rocksalt HfC was studied in GGA-PBEsol, where its volume equals 12 Å³ per atom.